DFT results

formula; space group; case; method; remark; result
MoCo2B4; Immm; r2SCAN structure, axes a < b < c; r2SCAN + Boltzmann transport with a constant mean free path; "this method missed its lab check; a component's sign depends on the scattering that is assumed"; "ordinary weak-field Hall coefficient at 295 K (negative if electron-like) (field along a) -1.08 ×10⁻¹⁰ m³/C; ordinary weak-field Hall coefficient at 295 K (negative if electron-like) (field along b) -2.01 ×10⁻¹⁰ m³/C; ordinary weak-field Hall coefficient at 295 K (negative if electron-like) (field along c) -1.02 ×10⁻¹⁰ m³/C; ordinary weak-field Hall coefficient at 295 K (negative if electron-like) (averaged over directions) -1.37 ×10⁻¹⁰ m³/C"
As2 Cu1 Y1; No. 129; r2SCAN-relaxed structure; LAK + Boltzmann transport with a constant relaxation time; "the same calculation in r2SCAN missed its lab check on Hall coefficients for a constant mean free path; the mean Hall coefficient's sign depends on the scattering that is assumed; so anisotropic that a polycrystal's value can lie far from the mean; numerically unsure, as it hardly conducts in one direction"; "ordinary weak-field Hall coefficient at 295 K (negative if electron-like) (field along a) -8.32 ×10⁻¹⁰ m³/C; ordinary weak-field Hall coefficient at 295 K (negative if electron-like) (field along c) 0.638 ×10⁻¹⁰ m³/C; ordinary weak-field Hall coefficient at 295 K (negative if electron-like) (averaged over directions) -5.34 ×10⁻¹⁰ m³/C"
Mo3 Te3 Tl1; No. 176; r2SCAN-relaxed structure; HSE06 + Boltzmann transport with a constant mean free path; "the same calculation in r2SCAN missed its lab check; without dispersion, so weakly bound layers or chains may lie too far apart; its Fermi surface is small, so slight doping could change this greatly; this method found a gap on its coarse mesh, which may be false; a component's sign depends on the scattering that is assumed; so anisotropic that a polycrystal's value can lie far from the mean; numerically unsure, as it hardly conducts in one direction"; "ordinary weak-field Hall coefficient at 295 K (negative if electron-like) (field along a) 2.78 ×10⁻¹⁰ m³/C; ordinary weak-field Hall coefficient at 295 K (negative if electron-like) (field along c) -1770 ×10⁻¹⁰ m³/C; ordinary weak-field Hall coefficient at 295 K (negative if electron-like) (averaged over directions) -588 ×10⁻¹⁰ m³/C"
Ga1 Lu1 Pd1; No. 62; geometry optimized at the r²SCAN level, axis convention b < a < c; r2SCAN + SOC + Boltzmann transport with a constant mean free path; "the same calculation in r2SCAN missed its lab check; a component's sign depends on the scattering that is assumed; may not be converged; so anisotropic that a polycrystal's value can lie far from the mean"; "ordinary weak-field Hall coefficient at 295 K (negative if electron-like) (field along a) 0.728 ×10⁻¹⁰ m³/C; ordinary weak-field Hall coefficient at 295 K (negative if electron-like) (field along b) 0.242 ×10⁻¹⁰ m³/C; ordinary weak-field Hall coefficient at 295 K (negative if electron-like) (field along c) -0.477 ×10⁻¹⁰ m³/C; ordinary weak-field Hall coefficient at 295 K (negative if electron-like) (averaged over directions) 0.164 ×10⁻¹⁰ m³/C"
β-NbPd3; No. 59; structure optimized with r2SCAN, axes chosen so that b > a > c; HSE06 + Boltzmann transport with a constant relaxation time; "the same calculation in r2SCAN missed its lab check on Hall coefficients for a constant mean free path; a component's sign depends on the scattering that is assumed; so anisotropic that a polycrystal's value can lie far from the mean"; "ordinary weak-field Hall coefficient at 295 K (negative if electron-like) (field along a) 8.04 ×10⁻¹⁰ m³/C; ordinary weak-field Hall coefficient at 295 K (negative if electron-like) (field along b) 2.41 ×10⁻¹⁰ m³/C; ordinary weak-field Hall coefficient at 295 K (negative if electron-like) (field along c) 6.11 ×10⁻¹⁰ m³/C; ordinary weak-field Hall coefficient at 295 K (negative if electron-like) (averaged over directions) 5.52 ×10⁻¹⁰ m³/C"
NaCl-type SnAs; -; r2SCAN-relaxed structure; r2SCAN + Boltzmann transport with a constant relaxation time; this method missed its lab check on Hall coefficients for a constant mean free path; ordinary weak-field Hall coefficient at 295 K (negative if electron-like) -1.97 ×10⁻¹⁰ m³/C
Ga2 Sr1; No. 191; r2SCAN-relaxed structure; HSE06 + Boltzmann transport with a constant relaxation time; "the same calculation in r2SCAN missed its lab check on Hall coefficients for a constant mean free path; the mean Hall coefficient's sign depends on the scattering that is assumed; so anisotropic that a polycrystal's value can lie far from the mean"; "ordinary weak-field Hall coefficient at 295 K (negative if electron-like) (field along a) -5.01 ×10⁻¹⁰ m³/C; ordinary weak-field Hall coefficient at 295 K (negative if electron-like) (field along c) 16.6 ×10⁻¹⁰ m³/C; ordinary weak-field Hall coefficient at 295 K (negative if electron-like) (averaged over directions) 2.20 ×10⁻¹⁰ m³/C"
alpha-Nb2C; No. 62; r2SCAN-relaxed structure, b < c < a; HSE06 + Boltzmann transport with a constant relaxation time; the same calculation in r2SCAN missed its lab check on Hall coefficients for a constant mean free path; "ordinary weak-field Hall coefficient at 295 K (negative if electron-like) (field along a) -11.0 ×10⁻¹⁰ m³/C; ordinary weak-field Hall coefficient at 295 K (negative if electron-like) (field along b) -48.9 ×10⁻¹⁰ m³/C; ordinary weak-field Hall coefficient at 295 K (negative if electron-like) (field along c) -18.8 ×10⁻¹⁰ m³/C; ordinary weak-field Hall coefficient at 295 K (negative if electron-like) (averaged over directions) -26.2 ×10⁻¹⁰ m³/C"
AlB2-type ScB2; -; r2SCAN-relaxed structure; LAK + Boltzmann transport with a constant mean free path; "the same calculation in r2SCAN missed its lab check; a component's sign depends on the scattering that is assumed"; "ordinary weak-field Hall coefficient at 295 K (negative if electron-like) (field along a) 0.352 ×10⁻¹⁰ m³/C; ordinary weak-field Hall coefficient at 295 K (negative if electron-like) (field along c) -0.671 ×10⁻¹⁰ m³/C; ordinary weak-field Hall coefficient at 295 K (negative if electron-like) (averaged over directions) 0.011 ×10⁻¹⁰ m³/C"
Hg1 P1 Pt5; No. 123; r2SCAN-relaxed structure; r2SCAN + Boltzmann transport with a constant relaxation time; "this method missed its lab check on Hall coefficients for a constant mean free path; a component's sign depends on the scattering that is assumed"; "ordinary weak-field Hall coefficient at 295 K (negative if electron-like) (field along a) 1.01 ×10⁻¹⁰ m³/C; ordinary weak-field Hall coefficient at 295 K (negative if electron-like) (field along c) -0.658 ×10⁻¹⁰ m³/C; ordinary weak-field Hall coefficient at 295 K (negative if electron-like) (averaged over directions) 0.451 ×10⁻¹⁰ m³/C"
La1 Ni1 Zn1; No. 189; r2SCAN-relaxed structure; HSE06 + Boltzmann transport with a constant mean free path; the same calculation in r2SCAN missed its lab check; "ordinary weak-field Hall coefficient at 295 K (negative if electron-like) (field along a) -0.961 ×10⁻¹⁰ m³/C; ordinary weak-field Hall coefficient at 295 K (negative if electron-like) (field along c) 0.295 ×10⁻¹⁰ m³/C; ordinary weak-field Hall coefficient at 295 K (negative if electron-like) (averaged over directions) -0.542 ×10⁻¹⁰ m³/C"
NaSi6; Cmcm; r2SCAN structure, axes a < b < c; PBEsol + Boltzmann transport with a constant mean free path; "the same calculation in r2SCAN missed its lab check; so anisotropic that a polycrystal's value can lie far from the mean"; "ordinary weak-field Hall coefficient at 295 K (negative if electron-like) (field along a) -13.2 ×10⁻¹⁰ m³/C; ordinary weak-field Hall coefficient at 295 K (negative if electron-like) (field along b) -5.23 ×10⁻¹⁰ m³/C; ordinary weak-field Hall coefficient at 295 K (negative if electron-like) (field along c) 0.383 ×10⁻¹⁰ m³/C; ordinary weak-field Hall coefficient at 295 K (negative if electron-like) (averaged over directions) -6.03 ×10⁻¹⁰ m³/C"